{"formula": "h-boron nitride", "case": "complex formed by an oxygen-for-nitrogen substitution and a carbon-for-nitrogen substitution, at the measured lattice, charge 0, atom: B with 1 C at 1.43 Å, 1 N at 1.43 Å and 1 O at 1.54 Å, 1.4 Å from the defect", "xc": "DFT-r2SCAN", "ground-state partial charge on boron from Bader analysis [e]": 2.09, "B Bader charge variation ΔQ with respect to the perfect lattice [e]": -0.13}
{"formula": "clean (110) surface of InP", "case": "surface P atom (bonded to H and 3 In; 0.4 Å below the adsorbate-free surface's top heavy atom) beside the adsorbed product of the step H2 → H* + H* (H2 dissociates at a bond to H), θ = 0.68 nm⁻²", "xc": "r2SCAN on r2SCAN+rVV10 geometries", "remark": "the product may have lower forms", "Bader effective charge of phosphorus in the ground state [e]": -0.17, "QTAIM charge of P in the presence of the core hole, including the hole's charge [e]": -0.52}
{"formula": "gaseous GaH2(hmds)", "case": "name: (bis(trimethylsilyl)amido)dihydridogallium", "xc": "ωB97X-D3(BJ)", "central atom–ligand distance d(Ga–H) [angstrom]": 1.560, "interatomic distance d(Ga-N) [angstrom]": 1.837, "angle subtended at Ga by two H atoms [deg]": 122, "smallest H–Ga–N bond angle [deg]": 118, "widest H–Ga–N angle [deg]": 120}
{"formula": "β-trisilicon tetranitride", "sg": "P63/m, #176", "case": "complex formed by a magnesium-for-silicon substitution and a hafnium-for-silicon substitution, spin-polarized, total moment 0 μB at charge state 0 and 1 μB at charge state -1", "xc": "DFT-r2SCAN", "remark": "one vibration describes it poorly; from an extrapolated curve; such barriers missed their lab check, and real ones can be far lower", "classical hole-capture energy barrier from the crossing of the configuration-coordinate curves, initial charge -1 [eV]": 0.51}
{"formula": "Mo (molybdenum)", "sg": "Im-3m, #229", "case": "substitutional Os on the Mo site at the 1/2⟨111⟩ 71° mixed dislocation, slip vector 1/2⟨111⟩ on (110), line sense along ⟨111⟩, one defect per 8.1 Å of dislocation length", "xc": "DFT-PBEsol", "Os nearest-neighbour distance at the dislocation core [angstrom]": 2.46, "Löwdin atomic charge of Os at the dislocation core [e]": 0.19, "core-centre distance of the minimum-energy site [angstrom]": 1.3, "ΔV/V (Voronoi) of its most favorable site in the clean core [%]": -3.4}
{"formula": "monoclinic ZrO2", "sg": "P21/c", "case": "Cl on O's site next to Y on Zr's site, charge 0, on the O site with 3 Zr at 2.05 to 2.16 Å, atom: Cl with 4 Zr at 2.44 to 3.28 Å, 9 O at 2.62 to 3.02 Å and 1 Y at 2.69 Å, part of the defect", "xc": "PBEsol ΔSCF on r2SCAN geometries", "remark": "such values missed their lab check, which had only other elements", "ΔEB(Cl 2p) relative to Cl_O (q = +1) [eV]": -0.25}
{"formula": "rocksalt magnesium monoxide", "case": "complex formed by a sodium-for-magnesium substitution and a boron-for-magnesium substitution, charge +1, spin 1/2, about C1 symmetry, nucleus: Mg with 6 O at 2.02 to 2.15 Å, 2.02 Å from the atom with the most spin", "xc": "r2SCAN on HSE06 geometries", "remark": "the isotropic part lacks core polarization", "A_iso(²⁵Mg) [MHz]": 3.03, "anisotropic ²⁵Mg hyperfine coupling constant b (A∥ = a + 2b) [MHz]": -0.28}
{"formula": "reaction Ti(CH3)2Cp2* → Ti(CH3)2(Cp)* + (Cp)* on Si-terminated C54-TiSi2(111) precovered with 13.2 H per nm²", "case": "surface cell area 1.82 nm²", "xc": "optB88-vdW//rev-vdW-DF2", "remark": "the same calculation in rev-vdW-DF2 missed its lab check on clean surfaces' barriers; the layer has a lower arrangement that the search missed; the surface itself rearranges; counts from the reactant's rearranged layer; the top may be too high, as its layer is in a higher form than the reactant's; the search may have missed a lower arrangement of the layer; may include a further rebuilding of the surface; a lower path may have been missed", "ETS relative to the gas-phase reactant [eV]": 1.09}
{"formula": "sapphire (aluminum(III) oxide)", "case": "complex formed by a zirconium-for-aluminum substitution and a magnesium-for-aluminum substitution, most stable geometry for each charge state", "xc": "DFT-r2SCAN", "remark": "the supercell may bias an open shell's anisotropy; not checked against measurements", "P_min (q = -1, EF at VBM), lowest principal value of the elastic dipole tensor Pij (P > 0 for expansion) [eV]": 18.1, "middle eigenvalue of the elastic dipole tensor, charge state -1, EF at the valence band maximum (positive for lattice expansion) [eV]": 30.1, "largest eigenvalue of the defect force-dipole tensor at charge -1, with the Fermi level at the valence band edge (positive when the defect expands the lattice) [eV]": 32.9}
{"formula": "amorphous Ga-Zn-O with Ga:Zn = 1:2", "case": "Zn atom (bonded to 4 O at 1.91 to 2.37 Å), sample 3, generated by quenching, no defect introduced", "xc": "r2SCAN with semicore states", "remark": "such values missed their lab check; a learned potential made the glass", "C_Q(⁶⁷Zn) [MHz]": 41.4}
{"formula": "the reactant complex of the gas-phase ligand exchange Ni(tmeda)Cl2 + AlI3 → Ni(tmeda)ClI + AlClI2", "case": "triplet; tmeda: tetramethylethylenediamine", "xc": "ωB97X-D3(BJ)", "Al–Cl distance (bond formed in the reaction) [angstrom]": 2.26, "aluminum-chlorine bond order from Mayer analysis for the bond that the reaction forms": 0.74}
{"formula": "Ru(10-10) + 6.5 Br/nm² (adsorbed on the bare surface)", "case": "0.92 nm² surface cell", "xc": "r2SCAN+rVV10", "remark": "from a provisional projection; r2SCAN+rVV10's magnetism here may be an artefact", "pre-modification mean ICOHP of the Ru-Ru back bonds that survive, at surface Ru that becomes bonded to 1 added Br [eV]": -1.60, "average back-bond ICOHP to Ru after surface modification (unbroken bonds, surface Ru with 1 added Br) [eV]": -1.55}
{"formula": "4H-carborundum", "case": "complex formed by a beryllium-for-silicon substitution and an arsenic-for-silicon substitution, most stable geometry for each charge state", "xc": "DFT-r2SCAN", "remark": "its two charges lie on unlike sites or axes; not checked against measurements", "transition level ε(0/-1) measured from the VBM [eV]": 0.49, "rate of change with pressure of ET − EV for the (0/-1) level [meV/GPa]": -3, "linear pressure coefficient of E_CBM − ε(0/-1) [meV/GPa]": 5}
{"formula": "In-Ga-Zn oxide (amorphous, 3:2:1 metal atomic ratio)", "case": "Ga atom (bonded to 4 O; 3.48 Å from the defect) at an O vacancy (charge +2; the missing O was bonded to 1 In, 2 Ga and 1 Zn; nearest metals Zn at 2.4 Å, Ga at 2.5 Å, In at 2.8 Å, Ga at 2.9 Å and Ga at 3.5 Å)", "xc": "LAK on r2SCAN geometries", "remark": "such values missed their lab check; a learned potential made the glass", "nuclear quadrupole coupling constant C_Q of ⁷¹Ga [MHz]": 3.3}
{"formula": "clean (110) surface of In0.5Ga0.5As", "case": "recoil ejection of In from the surface, θ = 25° from the outward normal, φ random over open azimuths, In with 3 In-As surface bonds sitting 0.71 Å beneath the highest atom, ER = 6.46 eV, 1.46 nm² cell, T = 0 K, one trajectory", "xc": "r2SCAN molecular dynamics", "maximum restoring force on the In atom [eV/Å]": 2.15, "indium height increase Δh at peak force [angstrom]": 1.04, "exit angle relative to the surface normal as the indium breaks free [deg]": 44, "kinetic energy of In parallel to the surface at the moment of escape [eV]": 0.74, "kinetic energy of the substrate when In clears the surface [eV]": 0.69, "max. displacement in the slab as the In gets clear [angstrom]": 1.05}
{"formula": "polar Pca2₁ phase of Hf0.5Zr0.5O2 doped with N on 3.12% of anion sites and compensated by vacancies on 1.56% of O sites", "case": "in-plane cell vectors of the polar phase's (111) plane scaled by -2% biaxial strain, own orientation of lowest energy, one special quasi-random Hf16Zr16O61N2 cell", "xc": "r2SCAN+rVV10", "remark": "not checked against measurements", "computed band gap (counting any defect levels) [eV]": 3.69}
{"formula": "bare RuO2(110)", "case": "etch step *OH + *OH → *O + H2O(g) (H2O forming from OH and a neighbouring OH; once the site has reacted with 2 HCl), 1.18 nm² cell", "xc": "RPBE//r2SCAN+rVV10", "remark": "not checked against measurements; its electronic state is in doubt; r2SCAN+rVV10's magnetism here may be an artefact; the initial surface may have a lower form", "ΔEr for forming the separated products [eV]": 1.98, "reaction energy excluding product desorption [eV]": 0.81}
{"formula": "single Ru adatom on one-layer MoSe2", "xc": "transition-state theory on PBEsol", "remark": "the same calculation in r2SCAN+rVV10 missed its lab check on barriers; the prefactor is assumed, and may be tenfold off", "surface-diffusion hop rate per path, lowest-barrier direction, 25 °C [s⁻¹]": 8.9e-08, "surface-diffusion hop rate per path, lowest-barrier direction, 100 °C [s⁻¹]": 0.0011, "surface-diffusion hop rate per path, lowest-barrier direction, 250 °C [s⁻¹]": 53, "surface-diffusion hop rate per path, lowest-barrier direction, 400 °C [s⁻¹]": 23000}
{"formula": "SiH3N(CH3)2* on CH2CHCH2-precovered Ni-terminated δ-Ni2Si(100) (cell axes ordered b < a < c, 2.9 CH2CHCH2 per nm²)", "case": "surface cell area 1.05 nm²", "xc": "r2SCAN+rVV10//rev-vdW-DF2", "remark": "the same calculation in rev-vdW-DF2 missed its lab check on clean surfaces; the layer rearranges into a higher form than its reference, and a lower one may exist; it may split as it lands; an adsorbed state may be short-lived", "adsorption energy relative to that on the clean surface (positive = destabilized) [eV]": 0.92}
{"formula": "SiCl3F(ads) → SiCl3(ads) + F(ads) on NiSi(010) (Ni/Si termination, b < a < c)", "xc": "optB88-vdW//rev-vdW-DF2", "remark": "not checked against measurements", "ΔEr (each adsorbed species calculated separately) [eV]": -0.98}
{"formula": "sphalerite-type AlN with In and Y occupying 4.17% and 4.17% of the cation sublattice, respectively", "case": "σ = 0, single SQS configuration, Al44In2Y2N48", "xc": "DFT-PBEsol", "remark": "not checked against measurements", "total energy relative to the wurtzite structure [meV per formula unit]": 46.7}
{"formula": "monoclinic HfO2", "sg": "P21/c", "case": "Mg on Hf's site next to Ta on Hf's site, charge 0, spin 1/2, about C1 symmetry, nucleus: Ta with 7 O at 1.88 to 2.27 Å, part of the defect, 3.72 Å from the atom with the most spin", "xc": "DFT-HSE06", "remark": "transition-metal guests' couplings missed their lab check; this charge is never the stable one; the PAW potential made test molecules' isotropic parts too large; the isotropic part lacks core polarization; in a test radical the isotropic part was over 25% off the all-electron value", "isotropic part a_iso of the ¹⁸¹Ta hyperfine tensor [MHz]": -1.12}
{"formula": "In2O3(111) (bixbyite, Ia-3, fluorinated surface, 3.4 F/nm²)", "case": "ligand transfer F* + HCl → Cl* + HF, which hands Cl to a top In atom (originally bonded to 3 O and 3 F), 1.78 nm² surface cell", "xc": "r2SCAN+rVV10", "remark": "not checked against measurements; the reagent may bind far more strongly at the surface's O", "initial-state adsorption energy E_ads (negative values indicate binding) [eV]": -0.22}
{"formula": "polar Pca2₁ phase of ZrO2 with 6.25 cat.% Sc and 3.12 cat.% W", "case": "no applied stress, one quasirandom Zr29Sc2WO64 supercell, single-domain homogeneous reversal, Pbcm-mediated, O crossing from one side of the cation planes to the other", "xc": "DFT-PBEsol", "remark": "not checked against measurements", "ΔEsw (switching barrier) [meV per formula unit]": 134.8, "relative energy of the reversed state (initial state = 0, dopants not redistributed) [meV per formula unit]": 1.4, "half of the polarisation reversal 2P_s along the c-axis [μC/cm2]": 67.3}